Computed values

| crystal | symmetry | case | theory | remark | result | lab value |
|---|---|---|---|---|---|---|
| Pb4S3Se | Fmm2, No. 42 | neutral S antisite on the Pb site (next to 5 S and 1 Se), 32-atom simulation cell, with respect to the elemental phases | N12 | doubtful: it includes the strain energy of another functional's geometry | formation energy 2.91 eV | - |
| AuCu2Sn4 | R-3m | (10-11) surface, 11.2 Å film | hybrid DFT (HSE06) | - | density of states within about 0.2 eV of the Fermi level 0.343 states/eV per atom | - |
| TiNbW4N6 | Pmm2, No. 25 | neutral Ti-site vacancy, 48-atom supercell | vdW-DF3-opt1 | - | density of states within about 0.4 eV of the Fermi level 0.368 states/eV per atom | - |
| MoMnIrSi | F-43m | (110) surface, 4.2 Å film | PBEsol+SOC | doubtful | work function 4.64 eV | - |
| Ca2Ni12P7 | P-6, No. 174 | substitutional S on the P site (9-fold site), 1 out of 14 | hybrid DFT (HSE06) | - | density of states within about 0.4 eV of the Fermi level 0.361 states/eV per atom | - |
| PbZrO3 | R-3, No. 148 | - | DFT (r2SCAN) | - | lattice constant a 5.561 Å; lattice constant c 19.32 Å; density 6.671 g/cm³; mean distance to the nearest neighbour 2.134 Å; mean distance from Pb to its 3 nearest neighbours 2.287 Å | PbZrO3 (Pbam): density = 8.3 g/cm³ |
| Sc2Te3 | R-3 | (11-20) surface, 10.6 Å film | DFT (r2SCAN) | - | surface energy 0.56 J/m² | - |
| In3Se2 | Fdd2 | neutral Se interstitial, 30-atom cell | N12 | - | density of states within about 0.4 eV of the Fermi level 0.274 states/eV per atom | - |
| Ba2Zn3In4Sn | P-4m2, No. 115 | - | DFT (r2SCAN) | - | formation energy -0.42 eV per atom | - |
| Cu4Al3 | R-3, No. 148 | - | PET-OMat-S (machine-learned potential) | - | bulk modulus 122 GPa | - |
| Ti4Ta4W3 | C2/m, No. 12 | (110)-oriented surface, 4.5 Å slab | hybrid DFT (HSE06) | - | theoretical band gap 0.00 eV | - |
| NiCo | P2/m, No. 10 | - | BEEF-vdW | - | magnetic moment 1.15 μB per atom | Co0.5Ni0.5 (alloy, fcc, Fm-3m): saturation moment per atom = 1.173 μB (298 K) |